DFT results

- iron monostannide, (10-11) slab, ~8 Å thick, outermost Sn replaced by Pb: r2SCAN electronic density of states near the Fermi level (within about 0.2 eV) 0.460 states/eV per atom, degree of spin polarisation around EF -29.73 %, maximum spin magnetic moment on a single atom 2.939 μ_B
- BeGeP2 (Fdd2): HSE06 median of the optical transition energies 5.712 eV
- CrNi8 (I4/mmm), Zn-on-Ni substitution (Zn_Ni) (next to 1 Cr and 11 Ni), site fraction 1/24: BEEF-vdW electronic density of states near the Fermi level (within about 0.4 eV) 1.502 states/eV per atom, degree of spin polarisation around EF -4.70 %, maximum spin magnetic moment on a single atom 0.940 μ_B
- Ti4NbAl11 (P4mm), Ta-on-Nb substitution (Ta_Nb), site fraction 1/4: HSE06 electronic density of states near the Fermi level (within about 0.4 eV) 0.311 states/eV per atom
- HgSn3SbAs (P2_1/m): r2SCAN+D3(BJ)-ATM electronic density of states near the Fermi level (within about 0.4 eV) 0.432 states/eV per atom
- ScCuIn (P-62m): PBEsol bulk modulus B 96 GPa
- Sc5NO5 (C2/m), (100) surface, 9.4 Å film: SevenNet-0 (machine-learned potential) surface formation energy 1.70 J/m^2
- In3P2Sb (Cmc2_1): PBEsol isotropic shear modulus μ (Hill approximation) 26.24 GPa, modulus of elasticity (Hill average) 68.14 GPa, Poisson's ratio (Hill) 0.298, HV (empirical estimate) 3.962 GPa, longitudinal acoustic velocity (polycrystalline average) 4.196 km s⁻¹, polycrystalline transverse sound velocity 2.250 km s⁻¹
- CdZnS2 (Pmm2), As-on-S substitution (As_S) (next to 4 Cd), site fraction 1/12: PBEsol (remark: doubtful) net spin magnetic moment per cell 0.224 μ_B, maximum spin magnetic moment on a single atom 0.049 μ_B
- ZrAuCu (I4mm), (100) surface plane, film thickness 3.4 Å: r2SCAN+SOC (remark: doubtful: it includes the strain energy of another functional's geometry) surface formation energy 1.79 J/m^2
- Mo3S2Se4, sheet: SG4 (remark: doubtful) EA 3.46 eV
- Ba3Cu4P4 (P-3m1), Sr substituting for Ba (site 2 of 2), 1 in 9: r2SCAN+SOC electronic density of states near the Fermi level (within about 0.4 eV) 0.402 states/eV per atom
- Ti2FePtSb2 (I-42d): MACE-MPA-0 (machine-learned potential) V/N 18.1 Å³ per atom
- L12 TiAl3 (Pm-3m), Zn substituting for Al, 1 in 24: LDA (remark: doubtful: it includes the strain energy of another functional's geometry) ΔE_sub -0.12 eV
- Ba2Se3S (P1), neutral Se vacancy (V_Se) (site 2 of 3), 36-atom supercell, referenced to the pure elements: r2SCAN+SOC (remark: doubtful: it includes the strain energy of another functional's geometry) ΔEf 0.78 eV
- YRh2PdGa4 (R-3m), neutral Ga vacancy (V_Ga) (10-fold site), 32-atom supercell, referenced to the pure elements: HSE06 (remark: doubtful: it includes the strain energy of another functional's geometry) ΔEf 1.40 eV
- Ta2W3S10 (Cm), isolated sheet, 1-layer: HSE06+D3(BJ) calculated energy gap 0.00 eV
- La6PS5 (C2/m), (010) surface plane, film thickness 6.2 Å: r2SCAN mean nearest-neighbour distance 2.889 angstrom, slab thickness between the outermost nuclei 4.180 angstrom, shortest interatomic contact 2.822 angstrom
- Ca2Cu3 (P-3m1), (11-20) surface plane, film thickness 8.2 Å: PBEsol work function Φ 3.38 eV
- Nb4Co2Ag (Cmmm): HSE06 calculated energy gap 0.00 eV
- In2SeS, neutral Se vacancy (V_Se) in a sheet, 32-atom supercell: WC (remark: doubtful) EA 4.56 eV
- elemental silicon (P2_1/m), neutral He interstitial (He_i), 36-atom supercell, referenced to the pure elements: PET-OMat-S (machine-learned potential) ΔEf 0.17 eV
- InGa4P4As (Cm), (010) surface plane, film thickness 3.9 Å: PET-MAD-S 1.6 (machine-learned potential) surface formation energy 0.63 J/m^2
- RuSeTe (P213), neutral Te vacancy, 24-atom cell: HSE06 calculated largest gap near EF 0.812 eV, calculated HOMO-LUMO gap 0.812 eV
- LaCuAuGe2 (I-4m2), neutral La interstitial (La_i), 25-atom supercell: PBEsol electronic density of states near the Fermi level (within about 0.4 eV) 0.346 states/eV per atom
- InAlBP3 (Pmn2_1): PET-OMat-S (machine-learned potential) bulk modulus B 86 GPa
- Sc3AsS2 (P-3m1), Sb substituting for As, 1 in 4: r2SCAN+SOC electronic density of states near the Fermi level (within about 0.4 eV) 0.442 states/eV per atom
- Sc4RhCu2Ga (R-3m), (10-10) surface plane, film thickness 5.3 Å: r2SCAN+D3(BJ) work function Φ 3.40 eV
- Ca2AlNbO6 (P21/c), (010) surface, 10.8 Å film: HISS EA 2.33 eV
- WMo4Si3 (I4/mcm), (101) surface, 8.7 Å film: HSE06 (remark: doubtful: it includes the strain energy of another functional's geometry) surface formation energy 2.54 J/m^2
- MoWGe2Si2 (Amm2): HSEsol calculated energy gap 0.00 eV
- FrCu3S2 (P-3m1), neutral S interstitial (S_i), 36-atom supercell: r2SCAN maximum host-atom displacement Δr_max 0.476 angstrom